Simulation summary

Task: estimate the revPBE result for Al3PAs2 (space group No. 156).
Answer: average electron effective mass 0.35 m_e

Q: What does PBE give for Li2Co3NbO8 (space group R-3m) (-1% uniaxial strain along [1-100]) (remark: doubtful)?
A: The average electron effective mass is 1.30 m_e.

Q: What does PBE+D3(BJ) give for ordered W0.75Mo0.25SeTe (space group No. 25) ([001] axis strained uniaxially by -1%)?
A: The average electron effective mass is 0.56 m_e.

Q: What does rev-vdW-DF2 give for CdSnO2 (space group P4mm)?
A: The average electron effective mass is 0.38 m_e.